gas-phase reaction Rh(iPr-amd)(C2H4)2 + H2 → RhH(C2H4)2 + HiPr-amd, iPr-amd: N,N'-diisopropylacetamidinato by ωB97M(2)//PBE0-D3(BJ) (remark: not checked against measurements) → ΔH(298 K) of reaction 107.1 kJ mol⁻¹
VCl₄ + SiH₂ → V(SiH₂Cl)Cl₃ (insertion, gas phase) by CCSD(T)//ωB97X-D3(BJ) (remark: the same calculation in ωB97M-V missed its lab check on transition metals' reaction enthalpies) → molar reaction enthalpy ΔrH at T = 298 K -210.8 kJ mol⁻¹
gas-phase reaction SiBr2(CH3)2 → SiBr(CH3)2 + Br by optB88-vdW//PBE0-D3(BJ) (remark: not checked against measurements) → enthalpy change for the reaction at 298 K 385.0 kJ mol⁻¹
gas-phase abstraction reaction of AlCl₃ with SiH₃ to give AlCl₂ and SiH₃Cl by PBE0-D3(BJ)//ωB97X-D3(BJ) → molar reaction enthalpy ΔrH at T = 298 K 23.6 kJ mol⁻¹
ligand redistribution AlF₃(g) + AlCl₃(g) → AlClF₂(g) + AlCl₂F(g) by r2SCAN-D4//ωB97X-D3(BJ) (remark: not checked against measurements) → molar reaction enthalpy ΔrH at T = 298 K -2.0 kJ mol⁻¹
the gas-phase reaction IrCl(CO)2 + H2 → IrH(CO)2 + HCl by CCSD(T)//PBE0-D3(BJ) (remark: not checked against measurements) → ΔH(298 K) of reaction 102.8 kJ mol⁻¹
gas-phase abstraction Ir(acac)(CO)2 + NH2 → Ir(CH3C(O)CHC(CH2)O)(CO)2 + NH3, acac: acetylacetonate by PBE0-D3(BJ)//ωB97X-D3(BJ) (remark: the same calculation in ωB97M-V missed its lab check on transition metals' reaction enthalpies) → molar reaction enthalpy ΔrH at T = 298 K -56.1 kJ mol⁻¹
ligand redistribution B(CH₃)₃(g) + Si₂H₆(g) → BH(CH₃)₂(g) + CH₃SiH₂SiH₃(g) by ωB97M-V//ωB97X-D3(BJ) (remark: not checked against measurements) → molar reaction enthalpy ΔrH at T = 298 K 13.1 kJ mol⁻¹, reaction Gibbs energy ΔrG at 100 °C and 1 bar 4.4 kJ mol⁻¹, reaction Gibbs energy ΔrG at 200 °C and 1 bar 1.7 kJ mol⁻¹, reaction Gibbs energy ΔrG at 300 °C and 1 bar -1.1 kJ mol⁻¹, reaction Gibbs energy ΔrG at 400 °C and 1 bar -3.9 kJ mol⁻¹
gas-phase reaction SbH2Et → SbH + C2H6 by ωB97M(2)//PBE0-D3(BJ) (remark: not checked against measurements) → ΔH(298 K) of reaction 66.8 kJ mol⁻¹
gas-phase reaction cyclo[C(CH3)(SiI3)CHCHCHCH] → cyclo[CHCHCHCHCI(CH3)] + SiI2 by RPBE//PBE0-D3(BJ) (remark: not checked against measurements) → enthalpy change for the reaction at 298 K 199.6 kJ mol⁻¹
gas-phase reaction Hf(CH3)2Cp2 + Si(NH2)4 → Hf(NHSi(NH2)3)(CH3)Cp2 + CH4, second reactant: a molecular model of an amino group; surface modeled: silicon nitride by r2SCAN-D4//ωB97X-D3(BJ) (remark: not checked against measurements) → molar reaction enthalpy ΔrH at T = 298 K -116.7 kJ mol⁻¹
ligand redistribution Ta(CH₃)₃Cl₂(g) + Al(CH₃)₃(g) → Ta(CH₃)₄Cl(g) + Al(CH₃)₂Cl(g) by PBE0-D3(BJ)//ωB97X-D3(BJ) (remark: not checked against measurements) → molar reaction enthalpy ΔrH at T = 298 K 25.6 kJ mol⁻¹
gas-phase reaction HCOOH → CO2 + H2 by rev-vdW-DF2//PBE0-D3(BJ) (remark: not checked against measurements) → enthalpy change for the reaction at 298 K -23.3 kJ mol⁻¹
gas-phase protolysis MoO2Br2 + (CH3)3CNH2 → MoO2((CH3)3CNH)Br + HBr by ωB97M-V//ωB97X-D3(BJ) (remark: this method missed its lab check on transition metals' reaction enthalpies) → molar reaction enthalpy ΔrH at T = 298 K 16.7 kJ mol⁻¹, reaction Gibbs energy ΔrG at 100 °C and 1 bar 26.5 kJ mol⁻¹, reaction Gibbs energy ΔrG at 200 °C and 1 bar 29.5 kJ mol⁻¹, reaction Gibbs energy ΔrG at 300 °C and 1 bar 32.4 kJ mol⁻¹, reaction Gibbs energy ΔrG at 400 °C and 1 bar 35.3 kJ mol⁻¹
gas-phase reaction cyclo[C(C(CH3)2)CHCHC(CH2)CHCH] → cyclo[C(C(CH2)(CH3))CHCHC(CH2)CHCH] + H by PBE0-D3(BJ) → enthalpy change for the reaction at 298 K 270.3 kJ mol⁻¹, reaction entropy at 298 K and 1 bar 117 J/(mol K)
gas-phase reaction Y(OEt)3 + NH3 → Y(NH2)(OEt)2 + EtOH by r2SCAN-D4//PBE0-D3(BJ) (remark: not checked against measurements) → ΔH(298 K) of reaction 81.1 kJ mol⁻¹
gas-phase reaction Al(CH3CH(CH2)CH3)2(Me-amd) → Al(CH3CH(CH2)CH3)(Me-amd)(CH2) + CH3CHCH3, Me-amd: N,N'-dimethylacetamidinate by PBE0-D3(BJ) (remark: not checked against measurements) → enthalpy change for the reaction at 298 K 328.6 kJ mol⁻¹, reaction entropy at 298 K and 1 bar 222 J/(mol K)
ligand redistribution SiHCl₃(g) + Al(CH₃)₃(g) → SiHCl₂CH₃(g) + Al(CH₃)₂Cl(g) by ωB97M-V//ωB97X-D3(BJ) (remark: not checked against measurements) → molar reaction enthalpy ΔrH at T = 298 K -93.6 kJ mol⁻¹, reaction Gibbs energy ΔrG at 100 °C and 1 bar -98.0 kJ mol⁻¹, reaction Gibbs energy ΔrG at 200 °C and 1 bar -99.5 kJ mol⁻¹, reaction Gibbs energy ΔrG at 300 °C and 1 bar -101.0 kJ mol⁻¹, reaction Gibbs energy ΔrG at 400 °C and 1 bar -102.5 kJ mol⁻¹
gas-phase oxidative addition of H₂ to Rh(CH₂CHCH₂)(CO)₂ to form RhH₂(CH₂CHCH₂)(CO)₂ by CCSD(T)//ωB97X-D3(BJ) (remark: the same calculation in ωB97M-V missed its lab check on transition metals' reaction enthalpies; a species has a lower, rearranged form) → molar reaction enthalpy ΔrH at T = 298 K 30.4 kJ mol⁻¹
gas-phase reaction between RhCl₃ and atomic H yielding RhCl₂ and HCl by abstraction by r2SCAN-D4//ωB97X-D3(BJ) (remark: the same calculation in ωB97M-V missed its lab check on transition metals' reaction enthalpies; a ground state's spin is unsure) → molar reaction enthalpy ΔrH at T = 298 K -203.7 kJ mol⁻¹
gas-phase reaction CH3C(CH3)O → CH3C(CH2)O + H by rev-vdW-DF2//PBE0-D3(BJ) (remark: not checked against measurements) → enthalpy change for the reaction at 298 K 396.4 kJ mol⁻¹
the gas-phase reaction SiI(CH3)3 → C2H6 + SiICH3 by r2SCAN-D4//PBE0-D3(BJ) (remark: not checked against measurements) → enthalpy change for the reaction at 298 K 253.9 kJ mol⁻¹
gas-phase reaction TeH(SiMe3) → Te + SiHMe3 by PBE0-D3(BJ) (remark: not checked against measurements; spin-orbit coupling is treated only roughly) → ΔH(298 K) of reaction 179.7 kJ mol⁻¹, reaction entropy at 298 K and 1 bar 106 J/(mol K)
CuCl + CH₃OH → Cu(CH₃O) + HCl (gas-phase protonolysis) by PW6B95-D3(BJ)//ωB97X-D3(BJ) (remark: the same calculation in ωB97M-V missed its lab check on transition metals' reaction enthalpies) → molar reaction enthalpy ΔrH at T = 298 K 130.4 kJ mol⁻¹